Calculated properties

Crystal; Space group; System; Method; Remark; Result
pristine (110) surface of rutile TiO2; -; ordered monolayer of the alcohol C18H38O (R-OH → RO* + H*, R = octadecyl, H* on a surface anion), 5.23 × 10¹⁴ molecules/cm², 2 per cell; r2SCAN+rVV10 on rev-vdW-DF2 geometries; "this kind of calculation missed its lab check; sensitive to the slab's thickness; such changes were mostly too negative; not every molecule is bonded to the surface; protons moved, so the layer isn't quite the equation's product"; change in work function on coating (the step in the vacuum level, with no band bending) -1.62 eV
Zr; P6_3/mmc, no. 194; Mn(i) migration; r2SCAN; -; "magnetic moment of Mn (at the transition state) 0.85 μB; relaxation volume (at the transition state) 12.9 Å³; shortest Mn-Zr distance (at the transition state) 2.32 Å"
a vacancy of Mo beside O on Te's site in free-standing monolayer 2H-MoTe2; -; -; HSE06; "a lower bound, as the guest's own compounds aren't counted; not checked against measurements"; "formation energy when neutral (Mo-rich, with O from O2 gas) 1.99 eV; formation energy when neutral (Te-rich, with O from O2 gas) 1.49 eV"
single adatom of Mo on Al(111) with one quarter of its top-layer sites taken by Zn; -; -; RPBE; "not checked against measurements; the adatom is metastable, as it's lower once it enters or rearranges the surface; it may sink or react before it hops; the adatom is partly embedded, or the surface buckles under it; functionals disagree on its spin; the added element's arrangement is assumed"; "hopping diffusion barrier in the easiest direction 0.432 eV; barrier for exchange with a surface atom 0.009 eV"
single V atom adsorbed on clean AlN(10-10); -; -; PBEsol; "the same calculation in r2SCAN+rVV10 missed its lab check on barriers; assumes that the spin changes freely along the path"; "hopping diffusion barrier in the easiest direction 0.854 eV; hopping diffusion barrier in the second easiest direction 2.286 eV"
a-InGaZnO4 (cooling rate 270 K/ps); -; "O atom (bonded to 1 In and 2 Zn; 3.77 Å from the defect) at two interstitial H from a split H2 (charge 0; as one H on metal and a hydroxyl; the metals nearest to either H are Zn at 1.7 Å, In at 2.1 Å, Zn at 2.5 Å, Zn at 2.5 Å and In at 2.7 Å)"; HSE06 on r2SCAN geometries; "such values missed their lab check; a learned potential made the glass"; quadrupole coupling C_Q of ¹⁷O -3.11 MHz
amorphous phase of In-Ga-Zn-O with 4:1:1 cation stoichiometry; -; "In atom (bonded to 5 O; to 6 O without the defect; 2.57 Å from the defect) at an O vacancy holding two H (charge +2; as one H on metal and a hydroxyl; the missing O was bonded to 4 In; nearest metals In at 2.1 Å, In at 2.3 Å, In at 2.5 Å, In at 2.6 Å and Ga at 3.3 Å)"; LAK on r2SCAN geometries; "such values missed their lab check, which had only other elements; a learned potential made the glass"; quadrupole coupling C_Q of ¹¹⁵In -285 MHz
(V_O + 2H) defect near the interface of amorphous HfO2 with a MoS2 monolayer; -; a-HfO2 side of interface 1, d = 1.1 Å; r2SCAN+rVV10; "one site in one model; the defect moves or rebonds away from this site; a lower structure may be missing; the passivant doesn't stay bonded at the defect; not checked against measurements"; passivation reaction energy (negative if exothermic) exchanging atoms with H2 molecules (Fermi level at mid-gap of monolayer MoS2) -1.49 eV